{"compound": "Pt2AgAu", "space_group": "P2/m", "method": "LDA", "B0 [GPa]": 231}
{"compound": "CdAlGaSe3Te", "space_group": "P1", "method": "PET-OMat-S (machine-learned potential)", "B0 [GPa]": 30}
{"compound": "Cd5MgS4TeSe", "space_group": "Pm", "method": "PET-OMAD-S (machine-learned potential)", "transverse sound velocity vt of the polycrystalline aggregate [km/s]": 1.796, "Debye temperature from elastic constants [K]": 202.5}
{"compound": "V4GaGe", "space_group": "P4/mmm", "method": "HISS+SOC", "theoretical band-gap energy [eV]": 0.00}
{"compound": "WRh2", "space_group": "Cmcm", "method": "MS2", "remark": "doubtful: it includes the strain energy of another functional's geometry", "E_form [eV/atom]": -0.21}
{"compound": "SrYAu2Ga2", "space_group": "P-3m1", "method": "r2SCAN", "out-of-plane (c-axis) ρλ product [10⁻¹⁶ Ω m²]": 21.19}
{"compound": "Ca3SeC3", "space_group": "P-6m2", "method": "PBEsol", "remark": "without LO-TO splitting", "ω_max(Γ) [cm-1]": 1740}
{"compound": "LaLu2Cu", "space_group": "P4mm", "method": "HSE12s", "theoretical band-gap energy [eV]": 0.00}
{"compound": "Bi3AsSe6", "space_group": "R3m", "system": "under biaxial strain of +1% in the (0001) plane", "method": "r2SCAN+D3(BJ)", "remark": "without LO-TO splitting", "ω_max(Γ) [cm-1]": 202}
{"compound": "Ca3PF3", "space_group": "P2_1/m", "method": "HSE06", "electron effective mass m* [m_0]": 0.57}
{"compound": "MgCdZn2O4", "space_group": "Cmmm", "method": "N12", "remark": "doubtful", "hole eff. mass (directional harmonic avg.) [m_0]": 0.891}
{"compound": "Ag2CdTiTe4", "space_group": "I-42m", "method": "HSE06", "volume per atom [Å3/atom]": 32.7}